Calculated properties

Task: estimate the RPBE result for Al$_{12}$Pt$_7$Y$_2$ (P-6, #174) (remark: +2.31 eV on another face).
Answer: difference in adsorption energy (C minus CH$_3$) calculated with the RPBE functional 2.02 eV

Task: estimate the r²SCAN result for rorisite (calcium fluorochloride) (P4/nmm, #129).
Answer: incompressibility 56 GPa

Task: estimate the r²SCAN+U result for Co$_2$Ba$_2$CsF$_{11}$ (I4/mmm, #139).
Answer: net magnetic moment μ 0.00 Bohr magnetons per atom

Q: What does r²SCAN give for Mg$_4$La$_3$Si$_4$ (Immm, #71)?
A: The atomic volume is 23.6 Å3/atom.

Task: estimate the r²SCAN result for the (0 1 0) surface plane of ZnYRbTe$_3$ (Cmcm, #63).
Answer: IP 3.20 eV

Q: What does r²SCAN give for the (0 0 1) surface plane of stannite SnBeCu$_2$S$_4$?
A: The semilocal EA is 4.27 eV and the VBM depth below vacuum (semi-local functional) is 4.71 eV.

Q: What does r²SCAN give for potassium gadolinium molybdate (Pbcn, #60)?
A: The ΔE for the lowest-energy site swap of two unlike atoms is 2.12 eV.

Task: estimate the HSE result for barium metatantalate (Pmma, #51).
Answer: computed VBM–CBM gap 4.08 eV
When BaTa2O6 (orthorhombic) is measured, the band gap is 4.1 eV.

Q: What does r²SCAN give for a neutral Os monovacancy in Os$_3$Re (P6$_3$/mmc, #194)?
A: The vacancy-induced change in total magnetic moment is 0.00 Bohr magnetons.

Task: estimate the r²SCAN result for Nb$_2$B (I4/mcm, #140).
Answer: net magnetic moment μ 0.00 Bohr magnetons per atom

Q: What does r²SCAN+rVV10 give for the (10-13) surface plane of platinum dioxide (P6$_3$mc, #186) (remark: may be polar)?
A: The surface energy per unit area is 1.73 J/m².

Q: What does OFR2 give for MnRu4Ga3 (I4/mmm)?
A: The heat of formation is -0.28 eV/atom.